Calculated properties

compound & case & theory & near-Fermi-level density of states (DOS, window half-width ≈ 0.2 eV) [states/eV per atom] \\
\hline
LaRhSb2 & film with its surfaces parallel to the (100) planes, ~13 Å thick, indexed on the ordered crystal's axes & r2SCAN meta-GGA & 0.640 \\